First-principles data

formula & system & method & remark & result \\
\hline
N_i in bcc Mo at the asymmetric Σ75 GB (3 $\bar{4}$ 0)/(2 $\bar{1}$1 10), 52.2° & site ranked 47 of 147 from the most stable by a learned potential, 0.67 solute atoms per nm² & PBEsol + Landauer transport & the same calculation in r2SCAN missed its lab check on pure metals' clean boundaries & specific resistance added to the clean boundary's 0.052 fΩ m²; specific resistance 0.958 fΩ m²; mean electron reflection probability (incident from the (3 -4 0) grain) 54.2 %; mean electron reflection probability (incident from the (2 -11 10) grain) 53.5 %; Landauer conductance per area 0.5615 ×10¹⁵ S/m² \\
Ag-containing symmetric tilt CSL boundary Σ13 (320)[001] in fcc-Cu & substituting for Cu, 4.34 solute atoms per nm² & r2SCAN + Landauer transport & this method missed its lab check on pure metals' clean boundaries; may not be converged & specific resistance added to the clean boundary's 0.056 fΩ m²; specific resistance 0.173 fΩ m²; mean electron reflection probability 16.8 %; Landauer conductance per area 0.9690 ×10¹⁵ S/m² \\